Simulation summary

According to r²SCAN+U+rVV10, monoclinic CaMn5I12 in C2/m has an electric field gradient V_zz at Ca of 0.135 ×10²¹ V/m², a calcium electric field gradient (EFG) asymmetry parameter of 0.01, a magnitude of the Ca quadrupole coupling constant of 0.133 MHz and a highest ν_NQR(Ca) of 0.029 MHz. At the DFT (r2SCAN) level, tetragonal WFePd4 in P4/mmm shows an absolute local spin moment on Fe including SOC of 3.36 μ_B. At the DFT (r2SCAN) level, Nb5AlSb2 in I4/mcm shows an average Bader charge of Nb of 0.52 e, an average Bader charge of Al of -0.28 e and an average Bader charge of Sb of -1.16 e. At the DFT (r2SCAN) level, VPdAu in C2/c shows a closest Pd–Au contact distance of 2.74 Å and a closest V–Au contact distance of 2.74 Å. According to DFT (r2SCAN), orthorhombic Mo2B3 in Cmcm has an elastic stiffness C11 of 455 GPa, an elastic stiffness C12 of 241 GPa, an elastic stiffness C13 of 229 GPa, an elastic stiffness C22 of 541 GPa, an elastic stiffness C23 of 172 GPa and an elastic stiffness C33 of 593 GPa. According to DFT (r2SCAN), orthorhombic NbRuPt in Cmcm has an imaginary dielectric function ε_2 (interband only) at 3 eV of 26 and an imaginary dielectric function ε_2 (interband only) at 5 eV of 11. According to r²SCAN+rVV10, C16H10N4 in P-1 has an elastic stiffness C11 of 14.6 GPa, an elastic stiffness C12 of 8.7 GPa, an elastic stiffness C13 of 10.2 GPa, an elastic stiffness C22 of 16.0 GPa, an elastic stiffness C23 of 17.6 GPa and an elastic stiffness C33 of 60.8 GPa. According to r²SCAN+rVV10, monoclinic Mn(NH2)2F2 in C2/m has an effective mass of holes in the b direction of 0.47 mₑ, a hole effective mass at 4 degrees from the crystallographic c direction of 14 mₑ and a hole effective mass at 4° from the a* axis of 40 mₑ. According to DFT (r2SCAN), hexagonal Ti3Mn3GeSi2 in P-62m has a lightness in the CIE L*a*b* color space of 77, a CIELAB a* of 7, a color parameter b* of 4 and a C* value in CIELAB color space of 9. At the DFT (r2SCAN) level, tetragonal Sc3Ni2Ir in P4/mmm shows a Sc 3d partial density of states at the Fermi level per eV per Sc atom of 0.40, a Ni 3d partial density of states at the Fermi level per eV per Ni atom of 0.44 and an Ir 5d partial density of states at the Fermi level per eV per Ir atom of 0.23. According to DFT (r2SCAN), tetragonal BaY2PdO5 in P4/mbm has a pressure coefficient of the band gap dE_g/dP of 20.5 meV/GPa, a calculated dE_g/d ln V of -3.00 eV, a calculated hydrostatic deformation potential of the lowest direct gap (dE/d ln V) of -3.20 eV and a bulk modulus of 146 GPa. At the r²SCAN+U level, monoclinic CaVAs2O7 in P21/c shows a formation energy of -2.1 eV per atom. At the hybrid DFT (HSE06) level, Ag3OsI2Br6 in C2/m shows a calculated minimum vertical gap between the valence and conduction bands of 0.31 eV. According to DFT (r2SCAN), tin-119 Mössbauer spectra of orthorhombic Sc3Sn7 in Cmmm has an average Mössbauer isomer shift (IS) referenced to CaSnO3 or SnO2 of 2.30 mm/s. At the r²SCAN+U+rVV10 level, monoclinic Fe2SbBr8 in C2/m shows an absolute local spin moment on Fe including SOC of 3.59 μ_B. At the DFT (r2SCAN) level, monoclinic ordered In0.75Al0.25N in Cm shows an elastic stiffness C46 of -3.0 GPa. At the DFT (r2SCAN) level, rhombohedral Ce5Nd3N8 in R-3m shows a closest Ce–N contact distance of 2.51 Å and a closest Nd–N contact distance of 2.59 Å. According to r²SCAN+rVV10 shifted to the HSE06 gap, Tl2CdGeBr6 in R3 has a calculated optical absorption onset relative to E_g of 0.62 eV, a photon energy hν at the 10 per micron onset of direct absorption of 3.04 eV, a direct absorption coefficient at 589 nm of 0.00 per μm and a limiting efficiency of a 0.5-micrometre-thick solar cell based on the direct absorption spectrum of 3.5 %. At the r²SCAN+U level, monoclinic Rb2NaPuCl6 in P21/c shows a centroid of the occupied Cl 3p PDOS (E_VBM = 0) of -2.66 eV. At the DFT (r2SCAN) level, tetragonal Ba2PdO4 in I4/mmm shows an electronic density of states at the Fermi level N(E_F) of 0.53 per eV per atom. At the DFT (r2SCAN) level, monoclinic ZnSnP4O12 in C2/c shows a hole effective mass at 6 degrees from the crystallographic c direction of 1.2 mₑ, an effective mass of holes in the b direction of 1.7 mₑ and a hole effective mass at 6° from the a* axis of 2.2 mₑ. According to r²SCAN+rVV10, monoclinic Tl3PmDy2S6 in C2/m has a CBM effective mass of 0.98 mₑ. At the DFT (r2SCAN) level, Sr2EuOsO6 in P21/c shows a mean atomic volume of 14 Å^3/atom. According to hybrid DFT (HSE06), tetragonal PdSi3P4 in I-42m has a calculated minimum vertical gap between the valence and conduction bands of 1.24 eV and a calculated E_g^SOC of 0.91 eV.